Within r2SCAN+rVV10, the reaction Si-CH3 + CH3OH → Si-OCH3 + CH4 of one molecule with one Si-CH3 bond in amorphous hydrogenated silicon carbide (a-SiC:H) containing 42 at.% hydrogen (Si₄₀C₄₄H₆₀ model) (at one 1.89 Å bond picked as typical, with the attacked Si bonded to 4 C, and the leaving C to 3 H and 1 Si at angles of 111°, 111° and 112° to the bond, at the transition state) (remark: the glass is a bond-switching model) is found to have a QTAIM charge of the attacked Si center of 2.65 e, a Bader charge on the leaving C atom of -0.45 e, a net atomic charge of the molecule's O from Bader analysis of -1.27 e and a net atomic charge of the transferred H from Bader analysis of 0.50 e.

The reaction Si-N + HCl → Si-Cl + H-N of one molecule with one Si-N bond in hydrogenated silicon-rich silicon nitride (SRN, a-SiN:H, H atomic fraction 13%) represented by Si₅₂N₅₆H₁₆ (at one 1.73 Å bond picked as typical, with the attacked Si bonded to 1 H, 2 N and 1 Si, and the leaving N to 3 Si at angles of 108° and 127° to the bond, at the transition state) was studied in r2SCAN+rVV10 (remark: the glass is a bond-switching model; the highest of 2 saddles; the attacked bond doesn't fully break; a higher saddle may lie on the way), where its QTAIM charge of the attacked Si center equals 2.19 e, its Bader charge on the leaving N atom equals -2.06 e, its net atomic charge of the molecule's Cl from Bader analysis equals -0.71 e and its net atomic charge of the transferred H from Bader analysis equals 0.48 e.